First-principles data

| crystal | case | functional | remark | result |
|---|---|---|---|---|
| α-cristobalite SiO<sub>2</sub>(101) with 4.9 OCH<sub>3</sub> per nm² | etch step (*O)3Si(OCH3) + HCl(g) → (*O)2SiCl(OCH3) + *OH (HCl breaking the Si-O back bond), supercell cross-section 1.63 nm² | HSE06-D3(BJ)//r2SCAN+rVV10 with a ωB97M-V cluster correction | not checked against measurements | adsorption energy E<sub>ads</sub> before reaction (negative = exothermic) -0.33 eV; product energy relative to the separated reactants 1.15 eV |
| clean Ge(001)-(2×1) surface | reaction SiH3CH3(g) → SiH3* + CH3* (dissociative adsorption; the two halves go to neighbouring atoms of two dimers in one row) at whichever two nearby dimer atoms give the lowest path (bare Ge and bare Ge), periodic surface cell, 2.56 nm² | HSE06-D3(BJ)//r2SCAN+rVV10 | not checked against measurements | E<sub>ads</sub> before reaction (negative = bound) -0.63 eV; reaction energy from separated reactants to product -1.28 eV; ΔE<sub>rxn</sub> from the separated reactants to the product, at the most favourable site found -1.55 eV |